HSE06 on r2SCAN geometries predicts that an O atom (bonded to 3 In and 1 Zn; 2.99 Å from the defect) at interstitial H (charge -1; as a hydroxyl; nearest metals Zn at 2.4 Å, In at 2.5 Å, Zn at 2.7 Å, In at 2.9 Å and In at 3.0 Å) in amorphous In-Ga-Zn oxide (In:Ga:Zn = 2:1:2) (remark: such values missed their lab check; a learned potential made the glass; it may ionize in a larger cell; metals trap two of the electrons, and in HSE06 such forms are almost never as stable as charge +1) has an oxygen-17 quadrupolar coupling C_Q of 1.87 MHz.
LAK on r2SCAN geometries predicts that an O atom (bonded to 4 In; 2.48 Å from the defect) at an O vacancy (charge +2; the missing O was bonded to 4 In; nearest metals In at 2.1 Å, In at 2.1 Å, In at 2.6 Å, In at 3.0 Å and In at 3.5 Å) in amorphous In2O3 (remark: such values missed their lab check; a learned potential made the glass) has an oxygen-17 quadrupolar coupling C_Q of 3.61 MHz.